Task: estimate the DFT (PBEsol) result for Y<sub>2</sub>HfZrN<sub>2</sub>O<sub>4</sub> (C2) (with the lattice vectors of La<sub>2</sub>HfZrN<sub>2</sub>O<sub>4</sub>).
Answer: total (electronic + ionic) dielectric constant 62.3

Q: What does HSE06 hybrid DFT give for Co<sub>4</sub>Ni<sub>4</sub>AsP<sub>3</sub> (I4mm) (5 GPa)?
A: The calculated band-gap energy is 0.00 eV.

Q: What does PET-OMat-S (machine-learned potential) give for HfZrInAl (P4mm)?
A: The C<sub>44</sub> is 74.59 GPa, the Poisson's ratio (Hill) is 0.270, the longitudinal sound speed in the polycrystalline material is 4.475 km/s, the polycrystalline shear wave velocity is 2.514 km/s and the elastic-constant Debye temperature T<sub>D</sub> is 304.2 K.

Task: estimate the DFT (PBEsol) result for Rb<sub>2</sub>TeO<sub>2</sub>F<sub>4</sub> (I4/m) (-1.6% uniaxial deformation along [001]).
Answer: calculated minimum direct band gap 3.299 eV

Task: estimate the r²SCAN+D3(BJ) result for HfTiSe<sub>2</sub>Te<sub>2</sub> (Pm) (under biaxial strain of +1% in the (100) plane) (remark: without LO-TO splitting).
Answer: highest phonon wavenumber at q = 0 (without LO–TO splitting) 265 cm⁻¹

Q: What does PBEsol+DMFT give for FeHCl<sub>6</sub> (C2/m) (2 GPa)?
A: The highest long-lived on-site d-electron moment in the paramagnetic (PM) phase is 3.142 μB and the largest instantaneous d-shell moment m<sub>inst</sub> is 3.384 μB.

Q: What does DFT-LDA give for GaAl<sub>2</sub>BN<sub>4</sub> (Pm)?
A: The electron band mass is 0.41 mₑ.

Q: What does HSE06 hybrid DFT give for Sn<sub>2</sub>Bi<sub>2</sub>STe<sub>4</sub> (P-3m1)?
A: The calculated minimum direct band gap is 0.667 eV and the directional harmonic mean hole mass ⟨1/m<sub>h</sub>*⟩⁻¹ is 0.142 mₑ.

Task: estimate the rVV10 result for Na<sub>2</sub>ScO<sub>6</sub>Cl (R-3).
Answer: E<sub>form</sub> -1.16 eV/atom

Q: What does r2SCAN meta-GGA give for Ta2Nb (P4/nmm)?
A: The near-Fermi-level density of states (DOS, window half-width ≈ 0.2 eV) is 1.350 states/eV per atom.

Task: estimate the DFT-LDA result for Ba<sub>2</sub>ScHfO<sub>6</sub> (Fm-3m).
Answer: E<sub>form</sub> -3.47 eV/atom

Task: estimate the rVV10 result for Hf<sub>2</sub>VSe<sub>4</sub>Te<sub>2</sub> (P3m1).
Answer: C<sub>13</sub> 13.30 GPa, C<sub>33</sub> 42.81 GPa, C<sub>44</sub> 11.61 GPa, max. atomic spin moment m<sub>s</sub> 1.387 μB and Poisson's ratio (Hill) 0.262

Q: What does r2SCAN meta-GGA give for Fe<sub>3</sub>GaSi<sub>2</sub> (P6/mmm) (under biaxial strain of +1.6% in the (0001) plane)?
A: The volume is 13.8 Å³ per atom.

Q: What does DFT-LDA give for Ta4W3 (I4/mmm)?
A: The near-Fermi-level density of states (DOS, window half-width ≈ 0.2 eV) is 0.837 states/eV per atom.

Task: estimate the r2SCAN meta-GGA result for ZrCuAg<sub>2</sub> (I-4m2).
Answer: E<sub>form</sub> 0.01 eV/atom

Q: What does HSE06 hybrid DFT give for Ag<sub>2</sub>GeTe<sub>3</sub> (Cmc2<sub>1</sub>)?
A: The volume is 31.6 Å³ per atom.

Task: estimate the PET-OMat-S (machine-learned potential) result for ZrRuCu<sub>2</sub> (P4/mmm) (remark: without LO-TO splitting).
Answer: highest phonon wavenumber at q = 0 (without LO–TO splitting) 229 cm⁻¹

Q: What does DFT (PBEsol) give for CsLaSe<sub>2</sub>O<sub>8</sub> (P-3m1) (remark: doubtful: two programs disagree under PBEsol)?
A: The lowest zone-center optical phonon frequency (negative if imaginary) is -36.83 cm⁻¹.

Task: estimate the HSEsol result for Mn<sub>2</sub>AsPSe<sub>8</sub> (P-1).
Answer: max. atomic spin moment m<sub>s</sub> 3.497 μB

Q: What does PBEsol+DMFT give for LuVN<sub>2</sub> (P6<sub>3</sub>/mmc)?
A: The highest long-lived on-site d-electron moment in the paramagnetic (PM) phase is 0.000 μB and the largest instantaneous d-shell moment m<sub>inst</sub> is 1.706 μB.

Q: What does rMS-RPBEl give for cubic CaZrF6 (Fm-3m) (+2.4% biaxial strain in the (001) plane)?
A: The calculated band-gap energy is 7.06 eV.

Q: What does r2SCAN meta-GGA give for Cd<sub>6</sub>S<sub>3</sub>Se<sub>2</sub>Te (R3m)?
A: The volume is 28.0 Å³ per atom.

Task: estimate the HSE06 hybrid DFT result for Ti<sub>3</sub>Co<sub>2</sub>Cu<sub>3</sub> (P-62m) (remark: without LO-TO splitting).
Answer: highest phonon wavenumber at q = 0 (without LO–TO splitting) 321 cm⁻¹

Task: estimate the MACE-MPA-0 (machine-learned potential) result for Ca8N2P2TeSe (Amm2).
Answer: lowest zone-center optical phonon frequency (negative if imaginary) -48.22 cm⁻¹